formula & system & theory & remark & shortest distance from the molecule's O to the surface's Cu [Å] & shortest distance from the molecule's H to the surface's O [Å] & net Bader charge of the adsorbed molecule [e] \\
\hline
clean Cu(111) & H2O adsorbed on a full inhibitor layer of HCOOH (bound by HCOOH → CHO2* + ½ H2; 6.7 per nm²), lateral cell area: 1.48 nm² & r2SCAN+rVV10 & includes a rearrangement of the surface & 2.05 & 1.66 & 0.07 \\